crystal, space group, case, functional, remark, result
pair of neutral Ag and Ta atoms in vacuum, -, "state: lowest found, energy reference: free atoms", scalar-relativistic PBE0, "not checked against measurements; lacks spin-orbit coupling, which matters here", interaction energy (1.8 Å apart) 6.114 eV; interaction energy (2 Å apart) 1.761 eV; interaction energy (2.2 Å apart) -0.262 eV; interaction energy (2.4 Å apart) -1.132 eV
quartz (SiO2), "P3_221, #154", "lithium interstitial complexed with a substitutional carbon impurity at the silicon site, charge +1, C2 symmetry, local vibrational mode: the highest of 3, in a phonon gap", DFT-r2SCAN, -, "share of the mode's kinetic energy (on the defect's C) 0.51; share of the mode's kinetic energy (on an O 1.43 Å from the defect's C, the higher in share of 2 such) 0.11; share of the mode's kinetic energy (on an O 1.43 Å from the defect's C, the lower in share of 2 such) 0.11; angle of the motion from the c axis (for the defect's C) 90 degrees"
gaseous InF(NH2), -, name: amidofluoroindium, r2SCAN-D4//ωB97X-D3(BJ), not checked against measurements, vertical ionization energy 8.83 eV; adiabatic ionization energy 7.85 eV; vertical electron affinity 1.86 eV; adiabatic electron affinity 2.26 eV; anion vertical detachment energy 2.51 eV
O vacancy in amorphous In–Ga–Zn–O with a cation ratio In:Ga:Zn of 1:3:2, -, "realization no. 2 of the 168-atom cell, electron chemical potential at the CBM, atomic reference ½O2", DFT-HSE06, a learned potential made the glass; not checked against measurements, formation energy at the most stable site (charge 0) 2.65 eV